When the (100) face of rock salt magnesium monosulfide (Fm3̄m) is calculated with band alignment in G0W0 (on r2SCAN's bands), the G₀W₀ ionization energy (IE) of the lowest-energy facet is 6.80 eV and the EA (G0W0) is 1.94 eV.
When the (10-14) surface of Ba4Ta2O9 (P63/m) is calculated with band alignment in G0W0 (on r2SCAN's bands), the G₀W₀ ionization energy (IE) of the lowest-energy facet is 6.87 eV and the depth of the G0W0 conduction band minimum below the vacuum level at the most stable surface is 0.67 eV.
When the (010) face of Li₂HgSiO₄ (Pmn2₁) is calculated with band alignment in G0W0 (on r2SCAN's bands), the G₀W₀ ionization energy (IE) of the lowest-energy facet is 7.39 eV and the depth of the G0W0 conduction band minimum below the vacuum level at the most stable surface is 3.61 eV.
We ran band alignment in G0W0 (on r2SCAN's bands) on the (001) face of thallium tetrafluoroaluminate (P4/mbm) and found that its G₀W₀ ionization energy (IE) of the lowest-energy facet is 8.13 eV and its depth of the G0W0 conduction band minimum below the vacuum level at the most stable surface is 0.82 eV.
When the (110) face of Ga₂SiTe (I4̄2d) is calculated with band alignment in G0W0 (on r2SCAN's bands), the G₀W₀ ionization energy (IE) of the lowest-energy facet is 5.52 eV and the depth of the G0W0 conduction band minimum below the vacuum level at the most stable surface is 3.96 eV.
We ran band alignment in G0W0 (on r2SCAN's bands) on the (001) face of strontium metagermanate (P2₁/c) (remark: about 0.4 eV more on a face of like energy) and found that its G₀W₀ ionization energy (IE) of the lowest-energy facet is 8.46 eV and its depth of the G0W0 conduction band minimum below the vacuum level at the most stable surface is 2.21 eV.
When the (110) surface of KGe2N3 (Cmc21) is calculated with band alignment in G0W0 (on r2SCAN's bands), the G₀W₀ ionization energy (IE) of the lowest-energy facet is 4.76 eV and the EA (G0W0) is 1.09 eV.
When the (0001) face of Mg₂Al₂S₅ (P3̄m1) is calculated with band alignment in G0W0 (on r2SCAN's bands), the G₀W₀ ionization energy (IE) of the lowest-energy facet is 6.74 eV and the EA (G0W0) is 2.90 eV.